Simulation summary

[HSE06-D3(BJ)//r²SCAN+rVV10] amorphous HfO2 bearing 6.7 fluorine atoms per square nanometer, reaction Ru(tmm)(CO)3 → Ru(tmm)(CO)2* + CO (Ru(tmm)(CO)3 = tricarbonyl(trimethylenemethane)ruthenium) at a full inhibitor layer of aniline (bound by aniline → aniline*; 3.3 per nm²), 1.19 nm² supercell (remark: not checked against measurements; one patch of a glass that a learned potential made; the slab has a lower form): reaction energy (from the separated reactants to the adsorbed products) = 1.31 eV, reaction energy (from the separated reactants to the separated products) = 1.47 eV